Pd14CuBi [Amm2]
functional: optB86b-vdW
density of states N(E) averaged over approximately E_F ± 0.4 eV: 1.368 states/eV per atom

(010)-oriented ordered Hg0.4Zn0.6S0.4Te0.6 surface [Imm2, orthorhombic], t_film = 6.4 Å
functional: AM05
IP: 4.61 eV

Cs2MnCl4 [C2/m, monoclinic]
functional: optB88-vdW
maximum local spin moment: 4.474 μ_B
expt.: Cs2MnCl4 (α (low-temperature, K2NiF4 type), I4/mmm): ordered moment 4.9 μB (for Mn, 4.2 K, neutron diffraction)

ordered In0.75Al0.25As [P3m1, trigonal], neutral antisite arsenic on the aluminum sublattice, 32-atom simulation cell, with respect to the elemental phases
functional: DFT-LDA
remark: doubtful: it includes the strain energy of another functional's geometry
formation enthalpy: 1.75 eV

(110)-oriented chalcopyrite MgSnSb2 surface, t_film = 4.6 Å
functional: HSE06 hybrid DFT
E_vac − E_CBM: 4.10 eV

(0001)-oriented PtPd3Bi8 surface [R-3, rhombohedral], t_film = 11.7 Å
functional: optB88-vdW
remark: doubtful: it includes the strain energy of another functional's geometry
surface formation energy: 0.86 J m-2

VMo3Ga2C2 [P3m1], neutral Mo-on-V antisite, 32-atom cell, from the pure elements
functional: r²SCAN+D3(BJ)+SOC
formation enthalpy: 0.95 eV

(010)-oriented AgMnO4 surface [P21/c, monoclinic], t_film = 4.2 Å
functional: HSE06 hybrid DFT
surface formation energy: 0.09 J m-2